Computed values

* rock-salt magnesia, B_Mg center, charge 0, spin 1/2, about C3v symmetry, nucleus: Mg with 6 O at 1.96 to 2.13 Å, 4.7 Å from the atom with the most spin, mean of 3 alike: DD-PBE0 on HSE06 geometries e²qQ/h for ²⁵Mg -9.00 MHz, Voronoi spin population of the atom 0.003 electrons
* beta-Ga2O3 [C2/m], Mg on Ga's site, charge +1, spin 1, on the Ga site with 6 O at a mean 2.00 Å, about C1 symmetry, nucleus: Mg with 6 O at 1.99 to 2.15 Å, part of the defect, 2.15 Å from the atom with the most spin: HSE06 e²qQ/h for ²⁵Mg 5.78 MHz, quadrupole asymmetry parameter 0.67, Voronoi spin population of the atom -0.006 electrons, PAW-sphere s spin population of the atom -0.001 electrons, PAW-sphere p spin population of the atom -0.002 electrons, d-projected spin magnetization within the atom's PAW sphere -0.001 electrons
* bixbyite indium sesquioxide, (Mg_In–V_In) defect complex, charge -1, spin 1/2, on the In site with 6 O at a mean 2.18 Å and the In site with 6 O at a mean 2.19 Å, about C1 symmetry, nucleus: Mg with 5 O at 2.05 to 2.15 Å, part of the defect, 2.52 Å from the atom with the most spin: DD-PBE0 on HSE06 geometries e²qQ/h for ²⁵Mg 7.97 MHz, Voronoi spin population of the atom 0.000 electrons
* elemental silicon-I, Mg_Si center, charge -1, spin 1/2, about C3v symmetry, nucleus: Mg with 4 Si at 2.49 to 2.66 Å, part of the defect, 2.66 Å from the atom with the most spin: DD-PBE0 on HSE06 geometries e²qQ/h for ²⁵Mg 13.3 MHz, Voronoi spin population of the atom 0.102 electrons